Computed values

We ran PBE+D3(BJ) on a sheet of BiSbN2F2 [C2/c] (2 layers) and found that its cleavage energy is 0.5 J/m2.
We ran PBE+D3(BJ) on an atomically thin sheet of Sb2SeTe2 [R3m, rhombohedral] (2 layers) and found that its cleavage energy is 0.5 J/m2.